Calculated properties

[LDA] (100)-oriented ordered InP₀.₄As₀.₆ surface (I-4m2), film 8.5 angstroms in thickness: EA = 4.32 eV
[HSEsol] (100)-oriented GaInAg₂Se₂Te₂ surface (C2), film 15.6 angstroms in thickness: EA = 5.01 eV
[HSEsol] (001)-oriented ZrCu₂SSeTe surface (C2/m), film 7.0 angstroms in thickness: EA = 3.66 eV
[r2SCAN+D3(BJ)] (100)-oriented Al₂BaTe₄ surface (P4/nbm), film 16.9 angstroms in thickness: EA = 3.56 eV